DFT results

threefold-coordinated C atom (Si_3≡C•) near the interface of SiO₂ on polar 4H-SiC faces, 0.8 Å into the 4H-SiC from interface 2, the C face, (000-1), of 4H-SiC against SiO2, total charge 0, reaction: among the atoms of C• + HCl, a step that breaks Cl-H and forms Si-Cl and O-H; HISS (remark: one path at one site in one model; not checked against measurements); initial-state energy, EIS, with the lone neutral dangling bond and HCl in the gas phase as the energy zero: 0.27 eV; relative energy of the final state (zero: separated neutral dangling bond and HCl gas molecule): 1.58 eV; ΔE_rxn (separated reactants → separated products): 2.87 eV
dangling bond of O3≡Si• type near the SiO₂/Si₀.₇₅Ge₀.₂₅(001) interface (Si₀.₇₅Ge₀.₂₅ strained to Si), 3.6 Å into the amorphous SiO2 from interface 2, total charge 0, reaction: Si• + HCl → Si-Cl + H; HISS (remark: one path at one site in one model; the released atom ends up bonded, not free; an end point may not be fully relaxed; not checked against measurements); initial-state energy, EIS, with the lone neutral dangling bond and HCl in the gas phase as the energy zero: -0.04 eV; relative energy of the transition state (zero: separated neutral dangling bond and HCl gas molecule): 0.39 eV; relative energy of the final state (zero: separated neutral dangling bond and HCl gas molecule): -1.44 eV; ΔE_rxn (separated reactants → separated products): -0.46 eV
O_3≡Si• defect near the SiO₂/Si(001) interface (model 3), 3.6 Å into the amorphous SiO2 from interface 2, total charge 0, reaction: Si• + HCl → Si-Cl + H; DFT (r2SCAN) (remark: one path at one site in one model; the released atom ends up bonded, not free; not checked against measurements); initial-state energy, EIS, with the lone neutral dangling bond and HCl in the gas phase as the energy zero: -0.27 eV; relative energy of the transition state (zero: separated neutral dangling bond and HCl gas molecule): 0.13 eV; ΔE_rxn (separated reactants → separated products): -0.43 eV
dangling bond of O3≡Si• type near the SiO₂/Si₀.₅Ge₀.₅(001) interface (Si₀.₅Ge₀.₅ strained to Si), 3.6 Å into the amorphous SiO2 from interface 2, total charge 0, reaction: Si• + HCl → Si-Cl + H; RPBE (remark: one path at one site in one model; an end point may not be fully relaxed; not checked against measurements); initial-state energy, EIS, with the lone neutral dangling bond and HCl in the gas phase as the energy zero: 0.40 eV; relative energy of the transition state (zero: separated neutral dangling bond and HCl gas molecule): 0.68 eV; relative energy of the final state (zero: separated neutral dangling bond and HCl gas molecule): 0.19 eV; ΔE_rxn (separated reactants → separated products): -0.04 eV